According to r²SCAN, a Ga atom (neighbours O at 1.85, 1.87, 1.88 and 1.88 Å; nearest metal Ga at 2.81 Å; 3.2 Å from the defect) at an O vacancy holding one H (charge 0; as H on metal; the missing O was bonded to 3 Ga; nearest metals Ga at 1.9 Å, Ga at 2.2 Å, Ga at 2.3 Å, Ga at 3.0 Å and Ga at 3.5 Å) in Ga2O3 in the amorphous phase (remark: not checked against measurements; a learned potential made the glass; this method's Ga and In couplings were 30 to 70% too small in two measured radicals; the isotropic part lacks core polarization; this form is never the stable one in HSE06) has an isotropic component of the ⁶⁹Ga hyperfine coupling tensor of 28.1 MHz, a ⁶⁹Ga principal HFCC (smallest in magnitude) of 24.8 MHz, an intermediate-magnitude principal value of the ⁶⁹Ga hyperfine tensor of 25.4 MHz and a ⁶⁹Ga HFC tensor principal value of greatest magnitude of 34.1 MHz.
At the LDA on r²SCAN+rVV10 geometries level, a free-standing (110) film of 6 cation layers cut from rutile (P42/mnm) TiO2 (2×1 cell, bare, doped with 2 Y for Ti and 1 O vacancy per 38 Å² cell, dopants in the second cation layer) (remark: the same calculation in r2SCAN+rVV10 missed its lab check) shows an yttrium segregation energy with respect to the slab center (negative values favor segregation) of -0.208 eV per Y.
According to transition-state theory on ωB97M-V//r²SCAN+rVV10, the ligand transfer O* + WOF4 → O-WOF3* + F*, which hands F to a top Si atom (originally bonded to 4 O) on amorphous SiO2 with 1.4 free OH per nm² (1.45 nm² cell) (remark: not checked against measurements; a higher saddle may lie on the way; one patch of a glass that a learned potential made; the site is in a strained three-membered ring; the surface is metastable, as it has a lower form) has a base-10 logarithm of the forward rate per unoccupied site in s⁻¹, from the gas at 1 Torr, 150 °C of 1.8, a base-10 logarithm of the forward rate per unoccupied site in s⁻¹, from the gas at 1 Torr, 250 °C of 1.5, a base-10 logarithm of the forward rate per unoccupied site in s⁻¹, from the gas at 1 Torr, 350 °C of 1.4, a log10 of the rate constant (s⁻¹) from the adsorbed state at 150 °C of 2.3, a log10 of the rate constant (s⁻¹) from the adsorbed state at 250 °C of 4.4 and a log10 of the rate constant (s⁻¹) from the adsorbed state at 350 °C of 5.8.
At the rev-vdW-DF2 level, N absorbed interstitially just under the Al-terminated Al3Ti(110) surface (the most weakly bound atom of an adsorbed layer of 10.0 N atoms/nm² (7 per cell), with the others left on the surface, most stable site up to 2.15 Å deep) (remark: the layer reconstructs the surface, and other reconstructions may be lower; a whole plane shifted sideways, so it may depend on the slab's size; metastable, as a structure with a displaced host atom lies lower) shows a wavenumber ν̃ of the lowest of three localised nitrogen vibrations in a static lattice of 372 cm-1, a N vibrational frequency (second highest of three modes, frozen lattice) of 503 cm-1 and a vibrational wavenumber of N in the frozen host (highest of its three modes) of 687 cm-1.
At the r²SCAN level, boundary diffusion of Ag along the commensurate (coincidence) Cu(111)/3C-SiC(111) interface, Si termination (matched at 13:9 surface cells, rotated by 13.9°, SiC strained by -1.4% and -1.4%) (remark: this method missed its lab check; an idealized interface) shows an energy penalty for substitutional occupancy by Ag relative to its most stable state there of 0.00 eV and an energy of the Ag_Cu–V_Cu pair relative to the most stable Ag state there of 0.81 eV.
According to transition-state theory on r²SCAN+rVV10, the reaction W(CO)6 → W(CO)5* + CO (neutral ligand's displacement) on hydroxyl-covered α-Al2O3(0001) surface bearing 15.3 bridging OH groups nm⁻² (1.37 nm² cell) (remark: not checked against measurements; a lower path may exist) has a log10 of the rate constant in s⁻¹ from the adsorbed state at 300 °C of -1.1 and a log10 of the rate constant in s⁻¹ from the adsorbed state at 400 °C of 1.0.
According to r²SCAN+rVV10, a Zn adatom on Nb(110) has a shortest adatom–Nb bond length at the saddle point of the hop with the lowest activation energy of 2.64 angstrom, a Δz from the clean surface's topmost atom, at the saddle point of the hop with the lowest activation energy of 2.11 angstrom, an atoms-in-molecules (AIM) charge at the saddle point of the minimum-barrier hop of -0.23 e and an adatom spin moment magnitude (Hirshfeld) at the lowest-barrier hopping saddle point of 0.00 μ_B.
At the HSE06-D3//r²SCAN+rVV10 level, F2 on a fluorinated rutile TiO2(110) slab with 5.2 terminal and 5.2 bridging F per square nanometre (coverage 0.87 per nm², reacted: split into 2 × F (on Ti), 1 F-F bond opened) (remark: not checked against measurements; depends on the slab's thickness; the surface is metastable, as it has a lower form; other products may be lower) shows a reactive chemisorption energy, gas-phase reference (negative = exothermic) of 0.51 eV.